[DFT (PBEsol)] amorphous InGaZnO₄ with 6.9 OH/nm², band of the rock of CH3 bonded to C (mixed with the C-C stretch of CH3 bonded to C; the 3rd highest in wavenumber of 4 such; 2 modes per cell) at the reacting site before the step O-AlMe(OiPr)* + H2O → O-Al(OH)(OiPr)* + CH4 (earlier: AlMe2(OiPr) monomer binds at O-H and loses Me as CH4), 1.2 nm² supercell (remark: not checked against measurements; one small patch, and a learned potential made the glass; rough, from few k-points): IR intensity per cell summed over both in-plane directions = 2.3 km/mol
[ωB97X-D3(BJ)] transition state of the gas-phase reaction MoCp2 + C6H5OH → MoH(OC6H5)Cp2, singlet path; second reactant: a molecular model of a phenolic hydroxyl; surface modeled: an oxidised carbon mask, or a resist: unsigned imaginary frequency νi = 1343 cm^-1, q_Hirshfeld (first reactant fragment) = 0.16 e
[r2SCAN+rVV10] Ru replacing Sc at the coincidence-site interface joining the (111) face of Al₃Sc to a graphene bilayer, interfacial area of 0.87 nm² per solute, 3:16 surface-cell matching, rotated 30°, strains of 1.8% and 1.8% applied to the graphene (remark: not checked against measurements; an idealized interface, with no sites tried inside the graphene): E_seg^FS, substitutional solute from bulk Al₃Sc to the Al₃Sc fracture surface (negative = bound) = -1.20 eV
[r2SCAN meta-GGA] cubic C1 Nb1 [No. 225], vacancy-mediated migration of Sb, on the Nb sublattice, in a pair with one Nb vacancy: Bader charge of Sb in the lowest-energy configuration = 1.78 e, magnetic moment of Sb in the lowest-energy state = 0 Bohr magnetons, defect relaxation volume in the ground state = 1.8 Å^3, shortest Sb–C interatomic distance in the most stable configuration = 2.18 angstrom
[HSE06 hybrid DFT] Ga1 N1, O_{N}-Sc_{Ga} complex, minimum-energy configuration at every charge state (remark: not checked against measurements): lowest diagonal component of the elastic dipole tensor in its principal axes, for charge state +1 and a Fermi level at the valence band edge (positive if it swells the crystal) = 2.9 eV, elastic dipole P_mid (intermediate eigenvalue, positive for outward expansion of the crystal), charge +1, EF = VBM = 8.5 eV, maximum eigenvalue of the elastic dipole tensor Pij for q = +1 and EF = E_VBM (positive = expansive) = 10.2 eV
[HSE06 on r2SCAN geometries] amorphous In-Ga-Zn-O (In:Ga:Zn = 1:4:1), Ga atom (bonded to 4 O; 3.31 Å from the defect) at an O vacancy holding two H (charge +2; as one H on metal and a hydroxyl; the missing O was bonded to 2 Ga and 1 Zn; nearest metals Ga at 1.9 Å, Ga at 2.2 Å, Zn at 2.6 Å, Ga at 3.0 Å and Ga at 3.6 Å) (remark: such values missed their lab check; a learned potential made the glass; the sign means little, as η is near 1): ⁷¹Ga quadrupolar coupling constant C_Q = -19.5 MHz
[rev-vdW-DF2] Si₂H₆* → SiH₃SiH₂* + H* on Si-terminated Mo₃Si(110) with 8.9 Si/nm² preadsorbed, 1.35 nm² surface supercell (remark: not checked against measurements): ΔE_rxn (species adsorbed separately) = -0.92 eV
[HSE06 hybrid DFT] 4H-SiC [No. 186], Si_{C}-Oᵢ complex, minimum-energy configuration at every charge state (remark: not checked against measurements): lowest diagonal component of the elastic dipole tensor in its principal axes, for charge state -2 and a Fermi level at the valence band edge (positive if it swells the crystal) = 29.7 eV, elastic dipole P_mid (intermediate eigenvalue, positive for outward expansion of the crystal), charge -2, EF = VBM = 30.4 eV, maximum eigenvalue of the elastic dipole tensor Pij for q = -2 and EF = E_VBM (positive = expansive) = 45.1 eV